MgAg2SiS4 (Pmn21) | HLE16 | mean electronic relative permittivity: 4.201 | long-wavelength refractive index (mean over directions): 2.050
SrSn2Br5Cl (Cm), on the lattice of SrPb2Br5Cl | PBEsol | mean electronic relative permittivity: 4.503 | long-wavelength refractive index (mean over directions): 2.122
Cs2KNaOI2 (Immm), +2.4% biaxial strain in the (001) plane | r2SCAN | mean electronic relative permittivity: 2.918 | long-wavelength refractive index (mean over directions): 1.708
CsRbO2 (C2221) | PBEsol | mean electronic relative permittivity: 3.127 | long-wavelength refractive index (mean over directions): 1.768
Rb2LiAlF6 (Fm-3m) | LDA | mean electronic relative permittivity: 2.214 | long-wavelength refractive index (mean over directions): 1.488 | birefringence (extraordinary less ordinary index): 0.000
MgZn2C3N6 (C2/m) | LDA | mean electronic relative permittivity: 4.377 | long-wavelength refractive index (mean over directions): 2.092
BaSn2O3 (C2/c) | PBEsol | mean electronic relative permittivity: 6.203 | long-wavelength refractive index (mean over directions): 2.491
Y2SnSe4 (C2/m) | PBEsol (remark: doubtful) | mean electronic relative permittivity: 9.794 | long-wavelength refractive index (mean over directions): 3.130
MgSnPAs (I212121) | PBEsol (remark: doubtful) | mean electronic relative permittivity: 10.62 | long-wavelength refractive index (mean over directions): 3.259
BaSrSn2N4 (I-4), -0.5% uniaxial strain along [110] | PBEsol (remark: doubtful) | mean electronic relative permittivity: 6.803 | long-wavelength refractive index (mean over directions): 2.608
Mg2HgZn2Se5 (I-4m2), at 1.5 GPa | PBEsol (remark: doubtful) | mean electronic relative permittivity: 7.008 | long-wavelength refractive index (mean over directions): 2.647
Ge2SO3 (P21) | PBEsol | mean electronic relative permittivity: 3.685 | long-wavelength refractive index (mean over directions): 1.920